Ru replacing Si at the (114)[1-10] STGB in C11b MoSi2, substitutional at the most compressed Si site, one solute per 0.81 nm² / r2SCAN (remark: not checked against measurements; may not be fully relaxed) / energy change on moving the solute from a substitutional site in bulk MoSi2 to the segregation site: -1.55 eV
As substituted for Si at the coincidence interface of tetragonal MoSi2(110) and the Ru(0001) surface, area per solute 1.24 nm², surface cell ratio 7:19, relative rotation 4.2°, residual Ru strain 1.6% / 1.3% / PBEsol (remark: not checked against measurements; an idealized interface, with no sites tried inside the Ru) / segregation energy at the most stable site, relative to a substitutional site in bulk MoSi2 (negative = favorable segregation): -0.39 eV